DFT results

HISS run on LaNiO6I [No. 149] finished: shear modulus (Hill average) = 59.24 GPa, Young's modulus (Hill average) = 156.1 GPa, elastic constant C11 = 239.2 GPa, elastic constant C12 = 118.1 GPa, elastic constant C13 = 96.71 GPa, elastic constant C33 = 193.2 GPa
PET-MAD-S 1.6+D3(BJ) (machine-learned potential) run on BaGe7P10 [No. 1] finished: shear modulus (Hill average) = 32.03 GPa, Young's modulus (Hill average) = 78.61 GPa, Poisson's ratio (Hill average) = 0.227, longitudinal speed of sound in a polycrystal = 4.719 km/s, transverse speed of sound in a polycrystal = 2.804 km/s, elastic Debye temperature = 331.7 K
MACE-MPA-0 (machine-learned potential) run on Ru2Co3Pd2 [No. 12] finished: shear modulus (Hill average) = 103.4 GPa, Young's modulus (Hill average) = 263.9 GPa, Poisson's ratio (Hill average) = 0.276, longitudinal speed of sound in a polycrystal = 5.605 km/s, transverse speed of sound in a polycrystal = 3.120 km/s, elastic Debye temperature = 437.6 K
DFT-PBEsol run on Ba2ZrS2Te2 [I4/mmm] finished: shear modulus (Hill average) = 23.91 GPa, Young's modulus (Hill average) = 61.85 GPa, elastic constant C11 = 115.8 GPa, elastic constant C12 = 36.47 GPa, elastic constant C13 = 18.03 GPa, elastic constant C33 = 82.92 GPa
PET-OMat-S (machine-learned potential) run on RhAu5 [No. 12] finished: shear modulus (Hill average) = 21.18 GPa, Young's modulus (Hill average) = 60.60 GPa, Poisson's ratio (Hill average) = 0.431, longitudinal speed of sound in a polycrystal = 3.160 km/s, transverse speed of sound in a polycrystal = 1.102 km/s, elastic Debye temperature = 144.3 K
PET-MAD-S 1.6 (machine-learned potential) run on GaSc3N3As [No. 156] finished: shear modulus (Hill average) = 8.88 GPa, Young's modulus (Hill average) = 25.93 GPa, elastic constant C11 = 139.6 GPa, elastic constant C12 = 81.78 GPa, elastic constant C13 = 97.62 GPa, elastic constant C33 = 153.2 GPa
PET-OMAD-S (machine-learned potential) run on BaAuZn [Cmcm] finished: shear modulus (Hill average) = 14.68 GPa, Young's modulus (Hill average) = 39.66 GPa, highest zone-centre vibration of the computed cell = 158.4 cm⁻¹, Poisson's ratio (Hill average) = 0.351, longitudinal speed of sound in a polycrystal = 2.793 km/s, transverse speed of sound in a polycrystal = 1.339 km/s
DFT (LDA) run on α-O [No. 12], initial structure: C2/m finished: shear modulus (Hill average) = 2.69 GPa, Young's modulus (Hill average) = 7.32 GPa, largest spin moment on one atom = 1.000 μB, Poisson's ratio (Hill average) = 0.357
DFT-PBEsol run on Ca2Sn3O8 [C2/m] finished: shear modulus (Hill average) = 48.17 GPa, Young's modulus (Hill average) = 126.9 GPa, Poisson's ratio (Hill average) = 0.317, longitudinal speed of sound in a polycrystal = 5.886 km/s, transverse speed of sound in a polycrystal = 3.045 km/s
SevenNet-l3i5 (machine-learned potential) run on Sc2Mn3Fe [No. 194] finished: shear modulus (Hill average) = 23.32 GPa, Young's modulus (Hill average) = 66.37 GPa, elastic constant C11 = 187.5 GPa, elastic constant C12 = 120.1 GPa, elastic constant C13 = 116.7 GPa, elastic constant C33 = 217.3 GPa
MACE-MPA-0 (machine-learned potential) run on Sc4TiCd5 [No. 123] finished: shear modulus (Hill average) = 30.28 GPa, Young's modulus (Hill average) = 78.98 GPa, elastic constant C11 = 77.78 GPa, elastic constant C12 = 61.36 GPa, elastic constant C13 = 59.54 GPa, elastic constant C33 = 89.93 GPa
MACE-MPA-0 (machine-learned potential) run on TiPtCoCu [No. 47] finished: shear modulus (Hill average) = 93.24 GPa, Young's modulus (Hill average) = 242.3 GPa, Poisson's ratio (Hill average) = 0.300, longitudinal speed of sound in a polycrystal = 5.339 km/s, transverse speed of sound in a polycrystal = 2.856 km/s, elastic Debye temperature = 401.1 K
MACE-MPA-0 (machine-learned potential) run on MoSi4C5 [No. 160] finished: shear modulus (Hill average) = 124.7 GPa, Young's modulus (Hill average) = 309.2 GPa, elastic constant C11 = 380.8 GPa, elastic constant C12 = 104.3 GPa, elastic constant C13 = 98.22 GPa, elastic constant C33 = 422.3 GPa
PET-MAD-S 1.6 (machine-learned potential) run on MgLi2SnSe4 [No. 82] finished: shear modulus (Hill average) = 14.87 GPa, Young's modulus (Hill average) = 38.68 GPa, elastic constant C11 = 43.27 GPa, elastic constant C12 = 23.91 GPa, elastic constant C13 = 27.97 GPa, elastic constant C33 = 45.88 GPa
SevenNet-0 (machine-learned potential) run on Fe6GaGe [No. 123] finished: shear modulus (Hill average) = 57.03 GPa, Young's modulus (Hill average) = 154.6 GPa, elastic constant C11 = 222.8 GPa, elastic constant C12 = 155.6 GPa, elastic constant C13 = 156.6 GPa, elastic constant C33 = 218.0 GPa
SevenNet-l3i5 (machine-learned potential) run on Nb2W3Pt [Cmmm] finished: shear modulus (Hill average) = 49.94 GPa, Young's modulus (Hill average) = 140.3 GPa, Poisson's ratio (Hill average) = 0.404, longitudinal speed of sound in a polycrystal = 4.471 km/s, transverse speed of sound in a polycrystal = 1.793 km/s, elastic Debye temperature = 237.0 K
PET-OMat-S (machine-learned potential) run on CuAl4MnSe8 [R3m] finished: shear modulus (Hill average) = 28.59 GPa, Young's modulus (Hill average) = 75.44 GPa, elastic constant C11 = 115.9 GPa, elastic constant C12 = 50.84 GPa, elastic constant C13 = 41.25 GPa, elastic constant C33 = 127.3 GPa
SevenNet-0 (machine-learned potential) run on ZrGeO4 [Cmmm] finished: shear modulus (Hill average) = 96.62 GPa, Young's modulus (Hill average) = 248.9 GPa, Poisson's ratio (Hill average) = 0.288, longitudinal speed of sound in a polycrystal = 7.695 km/s, transverse speed of sound in a polycrystal = 4.197 km/s, elastic Debye temperature = 617.5 K
SevenNet-l3i5 (machine-learned potential) run on ZrV5Cr2 [No. 139] finished: shear modulus (Hill average) = 29.09 GPa, Young's modulus (Hill average) = 82.47 GPa, elastic constant C11 = 242.6 GPa, elastic constant C12 = 132.8 GPa, elastic constant C13 = 128.8 GPa, elastic constant C33 = 233.9 GPa
PET-OMat-S+D3(BJ) (machine-learned potential) run on BiScCl6 [R-3] finished: shear modulus (Hill average) = 16.31 GPa, Young's modulus (Hill average) = 40.78 GPa, elastic constant C11 = 46.47 GPa, elastic constant C12 = 12.55 GPa, elastic constant C13 = 20.17 GPa, elastic constant C33 = 47.39 GPa
PET-OMAD-S (machine-learned potential) run on Sn6SSe3Te2 [No. 156] finished: shear modulus (Hill average) = 25.02 GPa, Young's modulus (Hill average) = 64.06 GPa, elastic constant C11 = 79.39 GPa, elastic constant C12 = 25.38 GPa, elastic constant C13 = 40.13 GPa, elastic constant C33 = 67.49 GPa
PET-OMat-S (machine-learned potential) run on AlB6As7 [No. 146] finished: shear modulus (Hill average) = 93.46 GPa, Young's modulus (Hill average) = 220.3 GPa, elastic constant C11 = 246.9 GPa, elastic constant C12 = 49.62 GPa, elastic constant C13 = 43.31 GPa, elastic constant C33 = 261.9 GPa
MACE-MPA-0 (machine-learned potential) run on MnPt4Cd3 [No. 47] finished: shear modulus (Hill average) = 52.93 GPa, Young's modulus (Hill average) = 141.7 GPa, Poisson's ratio (Hill average) = 0.338, longitudinal speed of sound in a polycrystal = 3.877 km/s, transverse speed of sound in a polycrystal = 1.917 km/s, elastic Debye temperature = 249.7 K
SevenNet-0 (machine-learned potential) run on Zr4TiIn5 [No. 123] finished: shear modulus (Hill average) = 20.56 GPa, Young's modulus (Hill average) = 57.48 GPa, elastic constant C11 = 104.6 GPa, elastic constant C12 = 82.22 GPa, elastic constant C13 = 90.43 GPa, elastic constant C33 = 117.8 GPa